{"formula": "tetragonal-phase WSi2(110) / TiN(111) (N-terminated) coincidence interface containing interstitial B", "case": "A = 0.71 nm² per solute, coincidence lattice of 4:9 surface meshes, azimuthal rotation 0.2°, TiN strained by 1.2% and 0.4%", "xc": "r2SCAN meta-GGA", "remark": "not checked against measurements; an idealized interface, with no sites tried inside the TiN", "ground-state-site segregation energy from an interstitial site in bulk WSi2 (negative if energetically favourable) [eV]": -2.51}